{"formula": "K2HSI", "sg": "P21/m, no. 11", "xc": "r2SCAN", "average ε∞": 2.724, "n_avg (long-wavelength limit, mean over directions)": 1.651}
{"formula": "CdHg3STe3", "sg": "R3m, no. 160", "xc": "HSE06", "E_f [eV per atom]": -0.34}